Computed values

formula	space group	case	theory	remark	∫(ρ↑ − ρ↓) dV over the atom's Voronoi cell [electrons]
3C-SiC	F-43m	P on Si's site next to interstitial H, 3C polytype, charge +1, spin 1/2, about C3v symmetry, nucleus: Si with 4 C at 1.86 to 1.92 Å, 2.66 Å from the atom with the most spin, mean of 3 alike	DD-PBE0 on HSE06 geometries	this charge is never the stable one	0.033